DFT results

BiF2HO (P1) / HSE06 / calculated least direct gap: 5.69 eV